DFT results

| Crystal | Space group | Method | B_0 [GPa] |
|---|---|---|---|
| tetragonal LaCoIrGe2 | I-4m2, tetragonal | PET-OMat-S (machine-learned potential) | 114 |
| tetragonal ordered ZrHfSi0.25Ge0.75 | I4mm, tetragonal | GGA-PBEsol | 129 |